Relaxed structures from a DFT study of an In vacancy near the interface of Al2O3 on cation-terminated In0.5Ga0.5As(001)

They can include metastable forms and reference structures, such as a clean host or a free molecule. Learned potentials proposed many of the starting structures, and made any amorphous part.

A periodic cell (Al116As96Ga56H4In55O196, charge -1), relaxed in HSE06:
523
Lattice="11.849 11.7451 0 -11.849 11.7451 0 0.4268 0.5867 31.418" pbc="T T T"
In -5.345 5.645 0.037
Ga -2.812 3.125 0.108
O 0.611 4.057 0.082
O -4.005 10.564 0.143
O 7.881 10.593 0.131
In -11.351 11.807 0.07
In 0.497 11.848 0.083
Ga -2.748 14.881 0.081
In -5.351 17.372 0.057
Ga 2.681 15.056 0.241
In -0.526 6.585 0.295
In -0.438 18.375 0.277
In -5.697 11.809 0.5
In 6.142 11.792 0.472
Ga -8.919 9.146 0.844
Ga 2.911 9.142 0.842
Ga -2.891 9.268 0.862
Ga 8.99 9.289 0.856
H -9.019 13.851 1.074
As 4.442 4.572 1.381
As 4.395 16.489 1.53
As -1.707 4.735 1.726
As -4.15 13.541 1.671
As 7.647 13.529 1.685
As -1.578 16.464 1.659
As -4.276 19.225 1.744
As -4.31 7.444 1.783
As 1.568 7.402 1.778
As 1.707 13.409 1.83
As 1.557 19.204 1.828
Ga 0.509 3.697 1.936
As -1.276 10.748 1.882
As 10.563 10.798 1.89
As -10.162 13.282 1.885
As -7.432 10.625 2.02
As 4.436 10.602 2.008
In -5.85 15.071 3.04
Ga 3.26 6.005 3.072
In 0.067 14.966 3.106
In 5.944 15.011 3.079
Ga -2.788 12.093 3.229
Ga 3.116 17.825 3.204
In -5.844 8.961 3.287
In 6.061 8.978 3.278
In 0.13 9.059 3.271
Ga 9.123 12.197 3.305
Ga -2.935 17.839 3.256
In 0.11 20.874 3.302
Ga -2.996 6.082 3.361
Ga 3.032 12.075 3.397
Ga -8.807 12.024 3.525
As 1.649 4.537 4.265
As -1.329 2.057 4.498
As -4.192 10.525 4.623
As 7.687 10.56 4.617
As 1.703 16.367 4.638
As -4.337 4.585 4.747
As -7.499 7.594 4.744
As -1.523 7.584 4.685
As 4.383 7.58 4.672
As 4.484 13.537 4.718
As -7.314 13.557 4.682
As -1.501 13.579 4.712
As -4.273 16.37 4.709
As -1.516 19.338 4.68
As 1.702 10.511 4.772
As -10.193 10.53 4.865
In 0.161 6.002 5.929
Ga 2.978 3.212 5.987
In -0.051 0.411 6.069
Ga -2.821 3.125 6.111
In 5.993 6.133 6.138
Ga -2.867 9.072 6.145
Ga 8.975 9.087 6.14
In -5.784 11.992 6.12
In 0.072 12.033 6.137
In 6.069 11.977 6.119
In 0.119 17.874 6.108
In -5.868 6.121 6.178
Ga 3.061 9.035 6.193
Ga 3.059 14.949 6.165
Ga -2.884 14.967 6.195
Ga -8.808 9.068 6.256
As -1.478 4.673 7.544
As 4.348 4.656 7.542
As 1.651 7.516 7.547
As 1.671 1.752 7.553
As -4.249 7.612 7.612
As 7.598 7.611 7.605
As -1.513 10.55 7.61
As 4.442 10.537 7.611
As -7.397 10.563 7.631
As 10.336 10.572 7.592
As -4.234 13.463 7.64
As 1.687 13.475 7.623
As 7.628 13.454 7.623
As -1.486 16.435 7.622
As 4.397 16.411 7.657
As 1.666 19.323 7.662
In 0.088 3.209 9.045
Ga -2.831 6.136 9.03
Ga 3.038 6.116 9.048
In 0.079 9.024 9.019
Ga -8.81 12.045 9.044
In -5.88 14.96 9.03
In -5.833 9.073 9.1
In 6.011 9.068 9.094
Ga -2.865 12 9.104
Ga 3.063 11.999 9.073
Ga 8.976 11.992 9.096
In 0.089 14.944 9.09
In 6.032 14.934 9.073
Ga -2.868 17.902 9.069
Ga 3.043 17.87 9.116
In 0.058 20.842 9.065
As -4.211 4.687 10.522
As 1.662 4.688 10.54
As -1.496 7.587 10.549
As 4.414 7.564 10.538
As 1.657 10.516 10.505
As -10.184 10.563 10.52
As -7.444 13.499 10.539
As 4.42 13.482 10.548
As 10.36 13.474 10.55
As -4.253 16.426 10.514
As -4.232 10.528 10.572
As 7.611 10.522 10.571
As -1.495 13.468 10.572
As 1.66 16.43 10.574
As -1.504 19.349 10.562
As 4.429 19.327 10.569
Ga -2.849 3.226 11.993
Ga 3.03 3.231 11.984
In -5.785 6.137 12.043
In 6.042 6.14 12.041
Ga -2.875 9.033 12.018
Ga 3.007 9.031 11.951
Ga 8.961 9.037 12.03
In 0.098 11.979 12.035
In 6.047 12.042 12.01
In 11.939 12.007 12.043
In -5.809 12.055 11.994
Ga -2.874 14.976 11.991
Ga 3.042 14.96 11.994
Ga 3.008 20.802 11.958
In 0.098 6.143 12.054
In 0.086 17.899 12.066
As 4.394 10.506 13.348
As -7.449 10.523 13.351
As 1.657 1.813 13.476
As -1.482 4.652 13.53
As 4.419 4.661 13.476
As 1.667 7.637 13.54
As -1.526 10.49 13.487
As 10.322 10.498 13.486
As 1.655 13.541 13.47
As -4.23 13.55 13.476
As 7.63 13.551 13.475
As -1.496 16.397 13.526
As 4.429 16.404 13.472
As 1.668 19.392 13.538
As -4.191 7.577 13.566
As -4.204 19.318 13.567
Ga -8.772 12.022 14.761
Ga 3.076 12.009 14.76
Ga 3.058 6.12 14.935
In -5.856 9.141 14.867
In 5.986 9.136 14.873
Ga -2.862 12.036 14.883
Ga 8.99 12.038 14.887
Ga 3.061 17.867 14.925
In -0.033 8.999 15.043
In -5.874 14.947 14.989
In 5.981 14.943 14.986
In -0.035 20.75 15.042
In 0.089 3.227 15.076
Ga -2.82 6.066 15.064
In 0.082 14.966 15.064
Ga -2.83 17.81 15.065
As -10.252 10.71 16.218
As 1.595 10.705 16.223
As -4.401 10.764 16.303
As 7.448 10.762 16.3
As -7.331 13.232 16.337
As 4.52 13.227 16.329
As 4.505 7.573 16.377
As 4.508 19.32 16.367
As 1.765 4.703 16.49
As -1.482 13.353 16.477
As 10.373 13.353 16.479
As -4.212 16.288 16.528
As 7.642 16.29 16.523
As 1.763 16.445 16.474
As -1.451 7.449 16.672
As -1.452 19.193 16.666
Ga 2.901 9.057 17.415
Ga 2.904 20.804 17.407
Ga -3.09 9.113 17.492
Ga 8.759 9.11 17.49
Ga -8.767 14.662 17.645
Ga 3.079 14.657 17.632
In 6.412 6.448 17.8
In -5.433 6.451 17.792
In 0.418 0.518 18.005
In 0.41 12.26 18.006
Ga -2.983 14.568 18.006
Ga 8.872 14.572 18.001
O 1.541 8 18.171
O 1.541 19.747 18.159
In 0.499 6.195 18.3
In -5.755 12.144 18.283
In 6.098 12.142 18.277
In 0.501 17.938 18.291
O -4.462 8.161 18.392
O 7.387 8.159 18.39
O 1.632 2.132 18.6
O 1.627 13.876 18.589
O -4 13.243 18.938
O 7.855 13.244 18.928
O 4.345 15.082 18.949
H -2.208 3.711 19.026
O -7.506 15.082 18.966
H -2.211 15.453 19.027
O -9.002 10.018 19.09
O 2.846 10.017 19.096
O -3.077 10.158 19.117
O 8.773 10.158 19.113
O 3.395 6.025 19.532
O 3.392 17.768 19.517
Al 1.387 8.985 19.603
O -7.483 12.453 19.613
O 4.37 12.451 19.604
Al 1.385 20.732 19.591
O -6.092 10.261 19.677
O 5.759 10.26 19.676
O 0.743 4.632 19.768
Al 4.598 4.84 19.81
Al -4.605 9.297 19.758
Al 7.246 9.297 19.755
O 0.739 16.377 19.759
Al 4.598 16.586 19.794
O -5.763 17.579 19.795
O 6.086 17.581 19.785
O -0.302 9.356 19.86
O -0.195 11.784 19.927
O 11.668 11.779 19.926
O -0.305 21.099 19.851
Al 1.182 2.969 20.085
Al -1.635 10.64 20.128
Al 10.216 10.641 20.122
Al -7.78 10.794 20.148
Al 4.073 10.793 20.147
Al 1.178 14.713 20.075
O -0.03 6.968 20.469
O -0.034 18.712 20.464
Al -7.445 13.997 20.596
Al 4.409 14 20.579
Al 8.046 13.231 20.749
O -0.346 2.506 20.841
Al -3.815 13.228 20.761
O -0.352 14.254 20.83
O -5.548 13.962 20.915
O 6.309 13.966 20.901
O 2.301 20.069 20.949
Al 3.13 6.815 21.014
O 2.305 8.325 20.961
Al 3.125 18.558 20.999
O 2.628 2.942 21.108
O -2.253 12.236 21.119
O 9.605 12.239 21.108
O 2.629 14.684 21.09
Al 0.489 5.524 21.25
O -4.624 8.209 21.195
O 7.226 8.211 21.192
Al 0.481 17.266 21.243
Al -0.804 8.346 21.343
Al -0.804 20.092 21.337
Al -5.621 6.713 21.355
Al 6.231 6.714 21.363
O -2.228 9.529 21.4
O -7.068 15.775 21.397
O 4.783 15.775 21.379
O -2.226 21.279 21.398
O -3.25 14.845 21.509
O 8.607 14.848 21.502
Al -0.396 12.589 21.619
Al 11.464 12.582 21.609
O -8.629 10.632 21.797
O 3.225 10.631 21.801
O -4.474 11.944 21.942
O 7.386 11.949 21.928
Al -5.107 15.437 21.926
Al 6.75 15.44 21.912
Al -1.517 3.29 21.958
O 2.151 5.665 22
O 4.587 6.93 21.996
Al -1.522 15.033 21.951
O 2.146 17.409 21.988
O 4.582 18.675 21.98
O -0.856 4.919 22.236
O -7.512 12.944 22.192
O 4.346 12.951 22.173
O -0.863 16.66 22.233
O -10.57 12.682 22.396
O 1.278 12.675 22.383
Al 3.098 15.835 22.436
O -4.887 17.188 22.363
O 6.968 17.191 22.356
Al 3.1 4.092 22.455
O -1.913 7.395 22.478
Al -3.318 8.551 22.493
O 0.377 9.046 22.53
Al 2.193 9.257 22.477
O -1.917 19.142 22.468
Al -3.318 20.301 22.488
O 0.378 20.795 22.525
Al 2.193 21.002 22.462
Al -5.834 12.84 22.635
Al 6.025 12.847 22.615
Al -2.831 11.5 22.808
Al 9.024 11.505 22.802
Al -8.95 12.111 22.837
Al 2.907 12.123 22.812
O -0.945 11.434 23.006
O 10.909 11.44 22.995
O -0.808 2.356 23.285
O -0.81 14.074 23.263
O -5.287 14.441 23.371
O 6.568 14.447 23.358
Al -1.529 6.035 23.499
Al -1.542 17.783 23.493
O 1.643 3.757 23.633
O 2.917 8.102 23.636
O 1.637 15.495 23.607
O 2.918 19.853 23.623
O 4.189 4.763 23.718
O -3.262 9.965 23.656
O 8.589 9.969 23.652
O 4.188 16.509 23.695
Al 1.056 2.075 23.794
Al 3.844 6.568 23.817
O -4.209 7.695 23.838
O 7.637 7.696 23.829
Al -0.009 10.223 23.812
Al 1.063 13.81 23.786
Al 3.838 18.313 23.802
Al -0.004 21.977 23.804
Al -4.534 5.993 24.044
O -2.964 12.901 23.965
O 8.897 12.908 23.958
O 1.821 10.326 24.067
Al -4.547 17.742 24.051
O 1.832 22.086 24.053
O -2.871 16.934 24.249
O -2.861 5.186 24.252
O -5.642 12.214 24.408
O 6.221 12.216 24.379
O -9.022 13.035 24.379
O 2.828 13.034 24.355
O -0.068 18.109 24.438
O -0.062 6.36 24.456
Al -4.468 13.518 24.605
Al 7.389 13.524 24.589
O 5.313 6.825 24.747
Al 1.212 16.858 24.722
O 5.308 18.572 24.731
Al 1.221 5.114 24.756
Al -1.51 13.444 24.926
Al 10.342 13.465 24.939
Al -3.644 8.956 25.092
Al 2.425 8.975 25.097
Al 8.207 8.953 25.087
Al 2.433 20.729 25.082
O 0.271 1.472 25.245
O -0.794 9.564 25.237
O 0.269 13.207 25.236
Al 5.068 16.412 25.24
O 6.828 16.543 25.246
O 2.655 17.697 25.24
O -0.789 21.317 25.227
O 2.665 5.954 25.271
Al -6.787 16.42 25.272
O -5.026 16.542 25.253
O -5.468 9.572 25.407
O 6.386 9.561 25.394
O -2.339 19.326 25.545
O -2.339 7.578 25.564
Al -3.275 4.16 25.735
Al -0.42 7.771 25.717
Al -3.288 15.902 25.727
Al -0.416 19.525 25.697
O -1.563 3.396 25.839
O -1.581 15.122 25.799
Al -6.422 8.175 25.89
Al 5.426 8.178 25.906
Al 6.122 11.244 25.864
Al -5.741 11.251 25.904
Al -8.14 13.24 25.908
Al 3.726 13.221 25.881
O 7.889 14.276 26.04
O -7.208 14.8 26.012
O 4.648 14.79 25.961
O -3.976 14.275 26.055
O 1.27 8.316 26.218
O 3.753 8.77 26.213
O 1.276 20.069 26.198
O 3.756 20.518 26.201
O 1.073 4.332 26.349
O -2.071 12.264 26.306
O 9.786 12.268 26.299
O 1.061 16.062 26.305
O 4.618 11.83 26.538
O -7.24 11.862 26.584
O -3.228 9.724 26.677
O 8.628 9.721 26.674
Al -1.531 10.52 26.692
Al 10.321 10.524 26.686
Al 0.761 1.073 26.85
Al 0.772 12.806 26.84
O 4.557 5.388 26.927
O 4.547 17.121 26.893
Al 2.641 16.863 27.011
O 0.29 22.936 27.044
Al 2.649 5.138 27.052
O -0.689 6.553 27.065
Al -2.453 6.668 27.066
O -5.256 7.484 27.078
O 6.604 7.493 27.085
O 0.28 11.189 27.058
O 2.426 13.243 27.117
O -9.441 13.279 27.15
Al -0.396 15.423 27.1
O -0.681 18.33 27.051
Al -2.444 18.422 27.052
Al -0.377 3.695 27.155
O 6.987 12.075 27.214
O -3.131 5.075 27.271
O -4.879 12.091 27.253
O -3.111 16.822 27.256
Al -3.361 13.061 27.399
Al 8.491 13.059 27.389
Al 2.636 8.117 27.605
Al 2.633 19.85 27.58
Al 4.866 15.428 27.729
Al -6.978 15.449 27.777
O -0.273 2.082 27.891
O -0.265 13.823 27.875
O 1.944 6.486 28.01
Al -4.197 8.865 28.019
Al 7.663 8.866 28.024
O 1.945 18.213 27.971
Al 5.634 6.365 28.147
Al 5.613 18.095 28.121
O -1.001 9.473 28.2
O 3.12 15.569 28.198
O -0.991 21.221 28.196
O 3.128 3.86 28.255
O 4.203 7.589 28.405
O -5.769 9.712 28.43
O 6.09 9.73 28.43
Al 5.451 12.135 28.358
Al -6.429 12.181 28.394
Al 0.287 17.967 28.448
O 4.191 19.319 28.393
Al 0.282 6.229 28.471
O -2.971 7.497 28.462
O 4.935 13.86 28.465
O 8.731 14.449 28.528
O -3.081 14.458 28.523
O -5.565 16.398 28.493
O 6.255 16.387 28.476
O -2.953 19.244 28.457
Al 0.401 10.418 28.607
O -6.942 13.902 28.568
Al 0.415 22.16 28.587
O 1.997 9.548 28.678
Al -3.823 16.009 28.734
Al 7.988 15.996 28.733
O -0.065 16.254 28.688
O 2.006 21.283 28.661
O -0.01 4.51 28.767
Al 3.108 13.71 28.753
Al -8.787 13.762 28.79
O -2.595 12.109 28.875
O 9.274 12.102 28.855
O 3.746 11.919 29.134
O -8.142 11.942 29.161
Al -1.208 13.129 29.25
Al 10.641 13.131 29.258
Al -1.847 8.508 29.45
Al -6.629 8.572 29.417
Al 5.234 8.588 29.428
Al -1.829 20.251 29.449
O -3.389 9.549 29.483
O 8.477 9.545 29.489
O -0.404 7.221 29.68
Al -8.79 10.483 29.749
O -0.047 11.762 29.722
O -0.38 18.955 29.676
O -0.017 23.516 29.698
O -5.659 7.118 29.753
O 6.221 7.146 29.758
Al 3.061 10.494 29.756
Al -3.777 11.189 29.796
Al 8.098 11.191 29.791
O 6.539 12.048 29.84
O -5.337 12.048 29.867
O 1.743 13.876 29.909
O 1.751 2.225 30.003
Al 0.666 15.282 30.02
Al 0.612 3.571 30.194
O -3.496 16.518 30.441
O -3.561 4.764 30.451
O -0.995 2.658 30.586
O -7.639 9.39 30.57
O 4.209 9.401 30.572
O -0.932 14.425 30.557
H 4.152 14.996 30.687
O 1.514 16.387 31.069
O -1.428 8.819 31.173
O -9.693 10.743 31.229
O 2.172 10.791 31.236
O -1.376 20.578 31.17
